Q: What does HSEsol give for Mg3Be8SnTe12 in P1?
A: The net magnetic moment μ is 0.00 μ_B/atom.

Q: What does r²SCAN give for orthorhombic Nb3MoCrSiB2 in Fmm2, no. 42?
A: The net magnetic moment μ is 0.00 μ_B/atom.

Q: What does r2SCAN+rVV10 give for MgAl2Se4 in R-3m?
A: The net magnetic moment μ is 0.00 μ_B/atom.

Task: estimate the r²SCAN result for trigonal TaNbSnC in P-3m1, no. 164.
Answer: net magnetic moment μ 0.00 μ_B/atom

Q: What does r²SCAN give for orthorhombic ThZr2N4 in Cmcm, no. 63?
A: The net magnetic moment μ is 0.00 μ_B/atom.

Task: estimate the r2SCAN+rVV10 result for Sc4SbAs3 in Pm-3m.
Answer: net magnetic moment μ 0.00 μ_B/atom

Q: What does r²SCAN give for rhombohedral Pt14ZnGe in R3m, no. 160?
A: The net magnetic moment μ is 0.00 μ_B/atom.

Task: estimate the r²SCAN result for Cr2Be3Si in P4332.
Answer: net magnetic moment μ 0.00 μ_B/atom

Task: estimate the r2SCAN+rVV10 result for triclinic MgMo3S4 in P-1, no. 2.
Answer: net magnetic moment μ 0.00 μ_B/atom

Q: What does HSEsol give for zinc-blende InAs in F-43m, no. 216?
A: The net magnetic moment μ is 0.00 μ_B/atom.

Task: estimate the r²SCAN result for BaCo2Al9 in P6/mmm.
Answer: net magnetic moment μ 0.00 μ_B/atom

Task: estimate the r²SCAN result for monoclinic LuV6S8 in P2/m, no. 10.
Answer: net magnetic moment μ 0.00 μ_B/atom